Simulation summary

4H-SiC [P6_3mc], complex of an As-on-Si substitution and a P-on-C substitution, hk configuration, C(h) and Si(k) sites, total magnetic moment 1 μ_B for q = +1 and 0 μ_B for q = 0
functional: hybrid DFT (HSE06)
remark: one charge is never the lowest (negative U); the same atoms are lower as another defect; from an extrapolated curve; such barriers missed their lab check, and real ones can be far lower
classical e⁻ capture barrier (CCD curve crossing, q_initial = +1): 0.01 eV

one Nb atom on a substrate-free 1T-HfSe2 single layer with an isolated Se vacancy in the upper atomic plane of Se
functional: rev-vdW-DF2 on r2SCAN+rVV10 geometries
remark: the same calculation in r2SCAN+rVV10 missed its lab check
energy at the most stable site relative to an adatom on the pristine sheet: -0.30 eV

atomic O adsorbed on Ru(10-15) precovered with 1.2 dmpd per nm², 1.69 nm² cell, dmpd: 2,4-dimethylpentadienyl
functional: rev-vdW-DF2
remark: this method missed its lab check on clean surfaces; the clean surface's cell may differ in width
ΔE_ads relative to the clean surface (positive = weaker adsorption): -0.01 eV

the gas-phase ligand exchange Ti(N(CH3)2)2Cl2 + Al(CH3)3 → Ti(N(CH3)2)(CH3)Cl2 + Al(N(CH3)2)(CH3)2
functional: PW6B95-D3(BJ)//ωB97X-D3(BJ)
remark: not checked against measurements; the saddle lies below the separated products
enthalpic barrier at 298 K from infinitely separated reactants along the singlet reaction path: -4.0 kJ/mol